Within HSE06 hybrid DFT, PtNaRbF6 [P312, No. 149] is found to have a frequency of the lowest Γ-point optical mode (negative values denote imaginary frequencies) of 54.50 cm⁻¹. Within HISS, ordered GaP0.6Sb0.4 [R3m, No. 160] (+1.6% axial strain along [11-20] at fixed cross-section) is found to have a calculated VBM–CBM gap of 0.67 eV. GaYLaSi [F-43m, No. 216] was studied in HSE12, where its calculated VBM–CBM gap equals 0.00 eV. Within r2SCAN meta-GGA, ordered ZnSe0.25Te0.75 [Cmmm, No. 65] is found to have a density of states within about 0.2 eV of the Fermi energy of 0.403 states/eV per atom. Within PET-MAD-S 1.6 (machine-learned potential), InAu2ZnGa [P3m1] is found to have a cell volume per atom of 19.9 Å³ per atom. Within PBEsol+DMFT, La2Pd2O3N [Fmmm] (on the lattice of La2Ni2O3N) is found to have a maximum dynamically screened moment of a d shell in the paramagnetic state of 0.081 μ_B, a largest instantaneous d-shell moment m_inst of 0.939 μ_B and a quasiparticle mass enhancement of 1.159. Within GGA-PBEsol, ordered Mg0.4Cd0.6Se0.4Te0.6 [Imm2, No. 44] (at a pressure of 2 GPa) (remark: doubtful) is found to have an ε∞ (isotropic average) of 6.964 and a n_avg (long-wavelength limit, mean over directions) of 2.639. Within SevenNet-0 (machine-learned potential), AlFeMnW [F-43m, No. 216] (biaxially strained by +1% in the (001) plane) is found to have a cell volume per atom of 12.8 Å³ per atom.